First-principles data

According to transition-state theory on r2SCAN+rVV10, CF3C2H4SH adsorbed on methylated a-SiO2 slab modeling SiOCH, bearing 2.8 Si-CH3 groups and 1.4 OH groups per nm² (slab cell with a surface area of 1.45 nm²) (remark: not checked against measurements; one patch of a glass that a learned potential made; the slab may have a lower form) has an Arrhenius activation energy for molecular desorption (250 °C) of 0.62 eV, a lg(A/s⁻¹) for desorption of the undissociated molecule, T = 250 °C of 17.3, a lg(k_des/s⁻¹), molecular desorption, T = 150 °C of 9.9, a lg(k_des/s⁻¹), molecular desorption, T = 250 °C of 11.3, a lg(k_des/s⁻¹), molecular desorption, T = 350 °C of 12.3 and a lg(k_des/s⁻¹), molecular desorption, T = 450 °C of 13.0.
At the transition-state theory on HSE06-D3(BJ)//r2SCAN+rVV10 level, HfCl4 adsorbed on a full inhibitor layer of benzotriazole (bound by benzotriazole + NH2* → C6H4N3* + NH3; 3.4 per nm²) on a-Si3N4 slab terminated by NH2 (4.3 nm⁻²) and NH (4.3 nm⁻²) (slab cell with a surface area of 1.16 nm²) (remark: not checked against measurements; one patch of a glass that a learned potential made; the slab has a lower form; with estimated vibrations) shows an Arrhenius activation energy for molecular desorption (250 °C) of 0.65 eV, a lg(k_des/s⁻¹), molecular desorption, T = 150 °C of 8.7, a lg(k_des/s⁻¹), molecular desorption, T = 250 °C of 10.2 and a lg(k_des/s⁻¹), molecular desorption, T = 350 °C of 11.2.
According to transition-state theory on optB88-vdW//r2SCAN+rVV10, Si2Cl6 adsorbed on a full inhibitor layer of butanethiol (bound by BuSH → C4H9* + S* + ½ H2; 2.7 per nm²) on clean (110) surface of tungsten (slab cell with a surface area of 1.48 nm²) (remark: not checked against measurements; with estimated vibrations) has an Arrhenius activation energy for molecular desorption (400 °C) of 0.71 eV, a lg(k_des/s⁻¹), molecular desorption, T = 250 °C of 10.0, a lg(k_des/s⁻¹), molecular desorption, T = 400 °C of 11.5 and a lg(k_des/s⁻¹), molecular desorption, T = 550 °C of 12.5.
According to transition-state theory on optB88-vdW//r2SCAN+rVV10, (ethylcyclopentadienyl)(pyrrolyl)ruthenium adsorbed on a full inhibitor layer of (dimethylamino)trimethylsilane (bound by SiMe3(NMe2) → SiC5H14N* + ½ H2; 1.9 per nm²) on clean (0001) surface of ruthenium (slab cell with a surface area of 1.57 nm²) (remark: not checked against measurements; with estimated vibrations) has an Arrhenius activation energy for molecular desorption (250 °C) of 0.72 eV, a lg(k_des/s⁻¹), molecular desorption, T = 150 °C of 9.4, a lg(k_des/s⁻¹), molecular desorption, T = 250 °C of 11.0 and a lg(k_des/s⁻¹), molecular desorption, T = 350 °C of 12.1.
According to transition-state theory on optB88-vdW//r2SCAN+rVV10, H2O adsorbed on a full inhibitor layer of benzenethiol (bound by PhSH + OH* → C6H5S* + H2O; 4.2 per nm²) on amorphous HfO2 surface with an OH density of 6.7 nm⁻² (slab cell with a surface area of 1.19 nm²) (remark: r2SCAN+rVV10 missed its lab check on layers' densities and losses; one patch of a glass that a learned potential made) has an Arrhenius activation energy for molecular desorption (250 °C) of 0.94 eV, a lg(k_des/s⁻¹), molecular desorption, T = 150 °C of 5.3, a lg(k_des/s⁻¹), molecular desorption, T = 250 °C of 7.4, a lg(k_des/s⁻¹), molecular desorption, T = 350 °C of 8.9 and a lg(k_des/s⁻¹), molecular desorption, T = 450 °C of 9.9.
According to transition-state theory on r2SCAN+rVV10, Mo(CO)6 adsorbed on a full inhibitor layer of acetic acid (bound by AcOH + OH* → C2H3O2* + H2O; 5.4 per nm²) on amorphous Al2O3 surface with an OH density of 7.2 nm⁻² (slab cell with a surface area of 1.11 nm²) (remark: not checked against measurements; one patch of a glass that a learned potential made; the reference layer relaxed to a lower form; the slab has a lower form; with estimated vibrations) has an Arrhenius activation energy for molecular desorption (250 °C) of 0.45 eV, a lg(A/s⁻¹) for desorption of the undissociated molecule, T = 250 °C of 16.4, a lg(k_des/s⁻¹), molecular desorption, T = 150 °C of 11.0, a lg(k_des/s⁻¹), molecular desorption, T = 250 °C of 12.0 and a lg(k_des/s⁻¹), molecular desorption, T = 350 °C of 12.7.